| Formula | System | Theory | Remark | Result |
|---|---|---|---|---|
| bare (0001) β-Si3N4 | Si atom (bonded to 3 C and N) of intact adsorbed SiMe3(NMe2), coverage 0.67 per nm² | r2SCAN+rVV10 | the surface is metastable, as it has a lower form; at best metastable, as a reacted form is lower | bond length Si-C 1.87 Å; bond length Si-N 1.90 Å; height above the adsorbate-free surface's top heavy atom 2.7 Å |
| Ru(0001) with one hcp-bound O atom per four top-layer Ru atoms (2×2 periodicity) | Si atom (in C3H9Si; bonded to 3 C, and to O of the surface) of reacted SiMe3Cl (split into C3H9Si (on O) and Cl (on Ru)), coverage 0.99 per nm² | r2SCAN+rVV10 | other products may be lower | bond length Si-C 1.86 Å; bond length Si-O (to the surface) 1.69 Å; height above the adsorbate-free surface's top heavy atom 2.0 Å |
| Ir(111), with a quarter layer of O in fcc hollows (2×2) | Si atom (in CH3Cl2Si; bonded to C and 2 Cl, and to O of the surface) of reacted SiMeCl3 (split into CH3Cl2Si (on Ir and O) and Cl (on Ir)), coverage 0.98 per nm² | r2SCAN+rVV10 | other products may be lower | bond length Si-C 1.84 Å; shortest bond length Si-Cl 2.04 Å; longest bond length Si-Cl 2.16 Å; bond length Si-O (to the surface) 1.58 Å; height above the adsorbate-free surface's top heavy atom 2.0 Å |
| Ge(100)-2×1 surface saturated with H–Ge–Ge–OH dimers, all oriented the same way within a row | Si atom (in C3H9Si; bonded to 3 C, and to O of the surface) of reacted SiMe3Cl (split into C3H9Si (on O) and Cl (with no bond to the surface)), coverage 0.78 per nm² | r2SCAN+rVV10 | other products may be lower | bond length Si-C 1.85 Å; bond length Si-O (to the surface) 1.73 Å; height above the adsorbate-free surface's top heavy atom 1.4 Å |
| hydroxylated monoclinic HfO2 (-111) facet with 2.3 terminal OH and 2.3 μ-OH groups per nm² | Si atom (bonded to C and 3 Cl, and to O of the surface) of intact adsorbed Si(nPr)Cl3, coverage 0.76 per nm² | r2SCAN+rVV10 | at best metastable, as a reacted form is lower | bond length Si-C 1.86 Å; shortest bond length Si-Cl 2.14 Å; longest bond length Si-Cl 2.32 Å; bond length Si-O (to the surface) 1.71 Å; height above the adsorbate-free surface's top heavy atom 1.5 Å |
| hydroxylated (0001) surface of α-Al2O3 with a bridging OH density of 15.3 nm⁻² | Si atom (in C2H6Si; bonded to 2 C, and to 2 O of the surface) of the adsorbed product of the step O-H* + O-SiMe2(NMe2)* → (O)2SiMe2* + HNMe2 (earlier: SiMe2(NMe2)2 binds at O-H and loses NMe2 as HNMe2), coverage 0.73 per nm² | r2SCAN+rVV10 | the product may have lower forms | bond length Si-C 1.88 Å; shortest bond length Si-O (to the surface) 1.64 Å; longest bond length Si-O (to the surface) 1.66 Å; height above the adsorbate-free surface's top heavy atom 1.3 Å |
| bare MgO(100) | Si atom (bonded to 3 C and Cl) of intact adsorbed SiMe3Cl, coverage 0.71 per nm² | r2SCAN+rVV10 | at best metastable, as a reacted form is lower | bond length Si-C 1.86 Å; bond length Si-Cl 2.10 Å; height above the adsorbate-free surface's top heavy atom 3.8 Å |
| bare monoclinic ZrO2(-111) | Si atom (in C3H9Si; bonded to 3 C, and to O of the surface) of the adsorbed product of the step SiMe3(NMe2) → SiMe3* + NMe2*, coverage 0.75 per nm² | r2SCAN+rVV10 | the product may have lower forms | bond length Si-C 1.87 Å; bond length Si-O (to the surface) 1.66 Å; height above the adsorbate-free surface's top heavy atom 1.8 Å |
| gaseous vinyltrimethylsilane (SiMe3(vinyl)) | Si atom (bonded to 4 C), isolated molecule | r2SCAN+rVV10 | - | bond length Si-C 1.87 Å |
| bare Cu(100) surface | Si atom (in C3H9Si; bonded to 3 C, and to 2 Cu of the surface) of the adsorbed product of the step SiMe3(NMe2) → SiMe3* + NMe2*, coverage 0.99 per nm² | r2SCAN+rVV10 | the product may have lower forms | bond length Si-C 1.90 Å; shortest bond length Si-Cu (to the surface) 2.45 Å; longest bond length Si-Cu (to the surface) 2.56 Å; height above the adsorbate-free surface's top heavy atom 2.1 Å |
| 4H-silicon carbide | Si on the C site next to a substitutional vanadium impurity at the Si site, 4H polytype, charge +2, Cs symmetry | HSE06 at r2SCAN's lattice | - | bond length Si-C (the shortest at the defect) 1.766 Å |
| TiN(111), with a full layer of O in the places of the next N, and H on one O in three | Si atom (in C3H9Si; bonded to 3 C, and to O of the surface) of the adsorbed product of the step O-H* + SiMe3(NMe2) → O-SiMe3* + HNMe2, coverage 1.08 per nm² | r2SCAN+rVV10 | an idealized termination; the product may have lower forms | bond length Si-C 1.86 Å; bond length Si-O (to the surface) 1.72 Å; height above the adsorbate-free surface's top heavy atom 1.8 Å |
| low-cristobalite SiO2 (101) facet terminated by single silanols at 4.9/nm² | Si atom (in C2H6ClSi; bonded to 2 C and Cl, and to O of the surface) of the adsorbed product of the step O-H* + SiMe3Cl → O-SiMe2Cl* + CH4, coverage 0.61 per nm² | r2SCAN+rVV10 | the product may have lower forms | bond length Si-C 1.84 Å; bond length Si-Cl 2.11 Å; bond length Si-O (to the surface) 1.63 Å; height above the adsorbate-free surface's top heavy atom 1.2 Å |
| Si(111), with one CH3 on each top Si atom | surface Si atom (bonded to C and 2 Si, and to O of the adsorbate; 1.6 Å below the adsorbate-free surface's top heavy atom) beside reacted H2O2 (split into H2O (with no bond to the surface) and O (on Si)), coverage 0.87 per nm² | r2SCAN+rVV10 | other products may be lower | bond length Si-C 1.88 Å; bond length Si-Si 2.33 Å; bond length Si-O (to the adsorbate) 1.63 Å |
| Mo(110), with half a layer of O in threefold hollows (2×1) | Si atom (in C3H9Si; bonded to 3 C, and to O of the surface) of the adsorbed product of the step SiMe3(NMe2) → SiMe3* + NMe2*, coverage 0.89 per nm² | r2SCAN+rVV10 | the product may have lower forms | bond length Si-C 1.86 Å; bond length Si-O (to the surface) 1.71 Å; height above the adsorbate-free surface's top heavy atom 2.0 Å |
| gaseous bis(trimethylsilyl)selenium (Se(SiMe3)2) | Si atom (bonded to 3 C and Se; one of 2 alike), isolated molecule | r2SCAN+rVV10 | - | bond length Si-C 1.87 Å; bond length Si-Se 2.29 Å |